Ir1 Re1 Sc1 Ta1 (F-43m) / r2SCAN / net magnetic moment μ 0.0 μ_B/atom
Ca2 H4 Mg1 Te1 (P4/mmm) / r2SCAN / net magnetic moment μ 0.0 μ_B/atom
HfMn6Ge6 (P6/mmm) / r2SCAN / net magnetic moment μ 0.0 μ_B/atom
A15 V3Ir / r2SCAN / net magnetic moment μ 0.0 μ_B/atom
Li6Zr2O7 (C2/c) / r2SCAN / net magnetic moment μ 0.0 μ_B/atom
KMgPO4 (magnesium potassium phosphate) (I-4) / r2SCAN / net magnetic moment μ 0.0 μ_B/atom
Ni3 S1 Se2 (P63/mmc) / r2SCAN / net magnetic moment μ 0.0 μ_B/atom
Li4GeS4 (I-42m) / r2SCAN / net magnetic moment μ 0.0 μ_B/atom
Mn1 Na1 O4 Sb1 (P4/nmm) / r²SCAN+U / net magnetic moment μ 0.0 μ_B/atom
AgPb2Au3S4 (P-1) / optB86b-vdW / net magnetic moment μ 0.0 μ_B/atom
Co1 Fe2 N4 Re1 (I-42m) / r2SCAN / net magnetic moment μ 1.2 μ_B/atom
Sc2 Si3 Zr3 (P63/mcm) / PBE / net magnetic moment μ 0.0 μ_B/atom
Ag3AuBr6 (P2/m) / HSEsol / net magnetic moment μ 0.0 μ_B/atom
Hf1 Sb5 U3 (P63/mcm) / r2SCAN / net magnetic moment μ 0.9 μ_B/atom
Al1 O6 Te1 Y1 (P312) / HSE06 / net magnetic moment μ 0.0 μ_B/atom
B1 Be7 P3 (Amm2) / r²SCAN+rVV10 / net magnetic moment μ 0.0 μ_B/atom
B7 C1 La1 (P-3m1) / r2SCAN / net magnetic moment μ 0.0 μ_B/atom
Ga1 Lu1 Pd2 (Fm-3m) / PBE / net magnetic moment μ 0.0 μ_B/atom
As1 Mn2 Ti1 (Cmcm) / r2SCAN / net magnetic moment μ 0.0 μ_B/atom
Mn1 O6 Sr1 Tc2 (Pmc21) / r²SCAN+U / net magnetic moment μ 0.0 μ_B/atom
As1 Be1 H3 O5 (P1) / r2SCAN / net magnetic moment μ 0.0 μ_B/atom
B1 Ba2 C3 N3 (P-1) / r2SCAN / net magnetic moment μ 0.0 μ_B/atom
Be1 Mg2 N2 (Ibam) / HSE06 / net magnetic moment μ 0.0 μ_B/atom
NaAlSi2O6 jadeite / r2SCAN / net magnetic moment μ 0.0 μ_B/atom
Cr1 Li3 N4 Sr2 (C2/c) / r2SCAN / net magnetic moment μ 0.0 μ_B/atom
K3PdO3 (P-1) / r2SCAN / net magnetic moment μ 0.0 μ_B/atom
C1 Ga1 Hf1 Ta1 (R3m) / r2SCAN / net magnetic moment μ 0.0 μ_B/atom
LiGdW2O8 (lithium gadolinium double tungstate) (I-4) / r²SCAN+U (remark: the magnetic order is undecided) / net magnetic moment μ 0.6 μ_B/atom
Cl3 Cr1 Tl1 (I4/mcm) / r²SCAN+U / net magnetic moment μ 0.8 μ_B/atom
K2MgSc2S5 (P3m1) / r²SCAN+rVV10 / net magnetic moment μ 0.0 μ_B/atom
TlCdF3 (thallium cadmium trifluoride) (Pm-3m) / r2SCAN / net magnetic moment μ 0.0 μ_B/atom
Mg4 N5 Re1 (I4) / r2SCAN / net magnetic moment μ 0.0 μ_B/atom